First-principles data

Q: What does r²SCAN+D3(BJ) give for P substituting for Se (site 3 of 5) in W4Se5Te3 in P3m1 (6.67% P)?
A: The lattice parameter a is 3.387 angstrom, the unit-cell parameter c is 26.76 angstrom, the mean dopant-site bond length (CN = 3) is 2.393 angstrom and the atomic volume change ΔΩ/Ω_0 is -0.560 %.

Q: What does r²SCAN+SOC give for the (100) surface of CrB-type LaGa in Cmcm (8.9 Å film) (remark: doubtful: it includes the strain energy of another functional's geometry)?
A: The surface formation energy is 1.1 J/m^2.

Task: estimate the DFT (r2SCAN) result for AsBi3Ga3In in Amm2.
Answer: lattice parameter a 4.443 angstrom, unit cell dimension b 8.871 angstrom, unit-cell parameter c 12.61 angstrom, mass density 6.853 g cm⁻³, average nearest-neighbor distance 2.631 angstrom and mean nearest-neighbour (NN) distance of arsenic for a coordination number of 4 2.603 angstrom

Task: estimate the DFT (PBEsol) result for Co5Fe in P-3m1.
Answer: electronic DOS in a window of about ±0.2 eV centered on the Fermi energy 1.244 states/eV per atom, spin polarization near the Fermi level -76.77 % and maximum local spin moment 2.632 μB

Q: What does DFT (r2SCAN) give for the (1 1 0) surface of CoPdPt2 in P4/mmm (3.8 Å film)?
A: The calculated E_gap is 0.0 eV.

Task: estimate the r²SCAN+D4 result for Si substituting for As (site 3 of 3) in In6AlPAs6 in Imm2 (1 in 12) (remark: doubtful).
Answer: net magnetic moment of the simulation cell (spin only) 0.408 μB and maximum local spin moment 0.065 μB

Q: What does DFT (r2SCAN) give for Hf_Mo^0 in GeHfMo in P31m (27-atom cell)?
A: The average outward movement of the atoms coordinating the defect site is 0.051 angstrom and the maximum host-atom displacement is 0.127 angstrom.

Q: What does DFT (r2SCAN) give for the (0 0 1) surface of Cl4KTl in I41/a (11.3 Å film)?
A: The electron affinity is 5.1 eV.

Task: estimate the r²SCAN+D3(BJ)-ATM result for O_N (3-fold site) in zirconium(IV) nitride in R-3m (1 in 28).
Answer: substitutional energy -1.9 eV

Task: estimate the DFT (PBEsol) result for Ag2Cu3IrNi in Cm.
Answer: average volume per atom 13 Å3/atom

Q: What does DFT (PBEsol) give for C6Hf2Ta3V in C2/m?
A: The electronic DOS in a window of about ±0.4 eV centered on the Fermi energy is 0.324 states/eV per atom, the polycrystalline shear modulus in the Voigt-Reuss-Hill approximation is 215.3 GPa, the Hill Young's modulus E_H is 521.0 GPa, the Poisson's ratio (Hill) is 0.210, the v_L (polycrystal) is 6.757 km/s and the v_t (polycrystal) is 4.094 km/s.

Q: What does TASK give for the (1 0 0) surface of Al4GaN5 in I-4 (10.4 Å film)?
A: The electron affinity is 3.9 eV.

Q: What does DFT (LDA) give for the (11-20) surface of strontium hexafluorotitanate in R-3m (3.6 Å film)?
A: The valence band maximum below the vacuum level is 9.2 eV.

Task: estimate the hybrid DFT (HSE06) result for AcCFN2 in P21/m.
Answer: lattice parameter a 5.477 angstrom, unit cell dimension b 4.138 angstrom and unit-cell parameter c 6.676 angstrom

Task: estimate the PBEsol+DMFT result for the (0 0 1) surface of AsCrSe in P213 (9.0 Å film).
Answer: max. long-lived d moment (PM state) 3.428 μB and largest instantaneous d-shell magnetic moment 3.634 μB

Task: estimate the hybrid DFT (HSE06) result for the (0 0 1) surface of Ge2Pd3Pt in C2/c (5.7 Å film).
Answer: work function 4.7 eV